{"formula": "orthorhombic Ni5Al3", "sg": "Cmmm, No. 65", "case": "0.2 at.% Ni excess, a < b", "xc": "RPBE + dilute-defect thermodynamics", "remark": "the same calculation in r2SCAN missed its lab check on diffusion in compounds; a lower path may exist; a lower form of the defect may exist", "total effective activation energy Q_b for diffusion parallel to the b axis by the Ni antisite/vacancy defect pair at 300 °C, sum of formation and migration terms [eV]": 2.91}